Computed values

When YVB4 (Pbam) (geometry optimized at the r²SCAN level, axis convention c < a < b) is calculated with r²SCAN + Boltzmann transport with a constant relaxation time (remark: this method missed its lab check on Hall coefficients for a constant mean free path; so anisotropic that a polycrystal's value can lie far from the mean), the low-field ordinary Hall constant at 295 K for a field applied along the a direction (positive if hole-like) is -32.0 ×10⁻¹⁰ m³/C, the normal Hall coefficient at 295 K (low field along b, negative for n-type conduction) is -24.1 ×10⁻¹⁰ m³/C, the ordinary Hall resistivity per unit field ρH/B at 295 K for weak B along c (negative for electron-like conduction) is 13.8 ×10⁻¹⁰ m³/C and the directionally averaged low-field Hall coefficient R0 at T = 295 K is -14.1 ×10⁻¹⁰ m³/C.

We ran HSE06 + Boltzmann transport with a constant relaxation time on K2SrIn7 (Cmcm) (r2SCAN-optimized geometry with lattice parameters a < b < c) (remark: the same calculation in r2SCAN missed its lab check on Hall coefficients for a constant mean free path) and found that its low-field ordinary Hall constant at 295 K for a field applied along the a direction (positive if hole-like) is -5.18 ×10⁻¹⁰ m³/C, its normal Hall coefficient at 295 K (low field along b, negative for n-type conduction) is 13.1 ×10⁻¹⁰ m³/C, its ordinary Hall resistivity per unit field ρH/B at 295 K for weak B along c (negative for electron-like conduction) is 16.0 ×10⁻¹⁰ m³/C and its directionally averaged low-field Hall coefficient R0 at T = 295 K is 7.96 ×10⁻¹⁰ m³/C.

When PdAsSe (P213) (r2SCAN structure) is calculated with r²SCAN + Boltzmann transport with a constant relaxation time (remark: this method missed its lab check on Hall coefficients for a constant mean free path; the mean Hall coefficient's sign depends on the scattering that is assumed), the weak-field ordinary Hall coefficient at 295 K is -2.71 ×10⁻¹⁰ m³/C.

We ran HSE06 + Boltzmann transport with a constant mean free path on BaAu2 (P6/mmm) (at the r2SCAN equilibrium geometry) (remark: the same calculation in r2SCAN missed its lab check) and found that its low-field ordinary Hall constant at 295 K for a field applied along the a direction (positive if hole-like) is -8.47 ×10⁻¹⁰ m³/C, its ordinary Hall resistivity per unit field ρH/B at 295 K for weak B along c (negative for electron-like conduction) is -4.52 ×10⁻¹⁰ m³/C and its directionally averaged low-field Hall coefficient R0 at T = 295 K is -7.16 ×10⁻¹⁰ m³/C.

When YPd2Si2 (I4/mmm) (at the r2SCAN equilibrium geometry) is calculated with r²SCAN with spin–orbit coupling + Boltzmann transport with a constant relaxation time (remark: the same calculation in r2SCAN missed its lab check on Hall coefficients for a constant mean free path), the low-field ordinary Hall constant at 295 K for a field applied along the a direction (positive if hole-like) is 1.07 ×10⁻¹⁰ m³/C, the ordinary Hall resistivity per unit field ρH/B at 295 K for weak B along c (negative for electron-like conduction) is -1.19 ×10⁻¹⁰ m³/C and the directionally averaged low-field Hall coefficient R0 at T = 295 K is 0.316 ×10⁻¹⁰ m³/C.

When CrB-type HfAl (Cmcm) (axes a < c < b) is calculated with RPBE + Boltzmann transport with electron-phonon scattering (remark: the same calculation in r2SCAN missed its lab check on Hall coefficients for a constant mean free path; so anisotropic that a polycrystal's value can lie far from the mean), the low-field ordinary Hall constant at 295 K for a field applied along the a direction (positive if hole-like) is 11.1 ×10⁻¹⁰ m³/C, the normal Hall coefficient at 295 K (low field along b, negative for n-type conduction) is 0.563 ×10⁻¹⁰ m³/C, the ordinary Hall resistivity per unit field ρH/B at 295 K for weak B along c (negative for electron-like conduction) is 1.83 ×10⁻¹⁰ m³/C, the directionally averaged low-field Hall coefficient R0 at T = 295 K is 4.50 ×10⁻¹⁰ m³/C and the Hall mobility μH limited by electron-phonon scattering (T = 295 K, from orientationally averaged quantities) is 16 cm² V⁻¹ s⁻¹.

When NiRhP (P4/nmm) (at the r2SCAN equilibrium geometry) is calculated with PBEsol + Boltzmann transport with a constant mean free path (remark: the same calculation in r2SCAN missed its lab check; a component's sign depends on the scattering that is assumed), the low-field ordinary Hall constant at 295 K for a field applied along the a direction (positive if hole-like) is -2.25 ×10⁻¹⁰ m³/C, the ordinary Hall resistivity per unit field ρH/B at 295 K for weak B along c (negative for electron-like conduction) is 1.32 ×10⁻¹⁰ m³/C and the directionally averaged low-field Hall coefficient R0 at T = 295 K is -1.06 ×10⁻¹⁰ m³/C.

We ran PBEsol + Boltzmann transport with a constant mean free path on Heusler YAu2In (at the r2SCAN equilibrium geometry) (remark: the same calculation in r2SCAN missed its lab check; the mean Hall coefficient's sign depends on the scattering that is assumed) and found that its weak-field ordinary Hall coefficient at 295 K is 1.65 ×10⁻¹⁰ m³/C.

We ran r²SCAN with spin–orbit coupling + Boltzmann transport with a constant mean free path on Ta3B2 (P4/mbm) (at the r2SCAN equilibrium geometry) (remark: the same calculation in r2SCAN missed its lab check) and found that its low-field ordinary Hall constant at 295 K for a field applied along the a direction (positive if hole-like) is 2.82 ×10⁻¹⁰ m³/C, its ordinary Hall resistivity per unit field ρH/B at 295 K for weak B along c (negative for electron-like conduction) is 1.64 ×10⁻¹⁰ m³/C and its directionally averaged low-field Hall coefficient R0 at T = 295 K is 2.43 ×10⁻¹⁰ m³/C.

We ran HSE06 + Boltzmann transport with a constant mean free path on TlCu2Te2 (I4/mmm) (at the r2SCAN equilibrium geometry) (remark: the same calculation in r2SCAN missed its lab check; the mean Hall coefficient's sign depends on the scattering that is assumed; so anisotropic that a polycrystal's value can lie far from the mean) and found that its low-field ordinary Hall constant at 295 K for a field applied along the a direction (positive if hole-like) is -0.711 ×10⁻¹⁰ m³/C, its ordinary Hall resistivity per unit field ρH/B at 295 K for weak B along c (negative for electron-like conduction) is 5.24 ×10⁻¹⁰ m³/C and its directionally averaged low-field Hall coefficient R0 at T = 295 K is 1.27 ×10⁻¹⁰ m³/C.

We ran LAK + Boltzmann transport with a constant relaxation time on B19 MoRh (structure optimized with r2SCAN, axes chosen so that c > a > b) (remark: the same calculation in r2SCAN missed its lab check on Hall coefficients for a constant mean free path; the lattice has imaginary phonons at 295 K in one or more functionals) and found that its low-field ordinary Hall constant at 295 K for a field applied along the a direction (positive if hole-like) is 1.78 ×10⁻¹⁰ m³/C, its normal Hall coefficient at 295 K (low field along b, negative for n-type conduction) is 2.31 ×10⁻¹⁰ m³/C, its ordinary Hall resistivity per unit field ρH/B at 295 K for weak B along c (negative for electron-like conduction) is 0.844 ×10⁻¹⁰ m³/C and its directionally averaged low-field Hall coefficient R0 at T = 295 K is 1.64 ×10⁻¹⁰ m³/C.

We ran LAK + Boltzmann transport with a constant mean free path on ThSi2-type yttrium disilicide (I41/amd) (at the r2SCAN equilibrium geometry) (remark: the same calculation in r2SCAN missed its lab check) and found that its low-field ordinary Hall constant at 295 K for a field applied along the a direction (positive if hole-like) is 0.400 ×10⁻¹⁰ m³/C, its ordinary Hall resistivity per unit field ρH/B at 295 K for weak B along c (negative for electron-like conduction) is -4.10 ×10⁻¹⁰ m³/C and its directionally averaged low-field Hall coefficient R0 at T = 295 K is -1.10 ×10⁻¹⁰ m³/C.